With SOGGA, we obtain for Ba₄Mo₂O₇S in C2/m, No. 12 (remark: doubtful: it includes the strain energy of another functional's geometry) a Ba₂MoO₄–Ba₂MoS₄ mixing energy (I4/mmm endmembers as reference) of 121.3 meV atom⁻¹.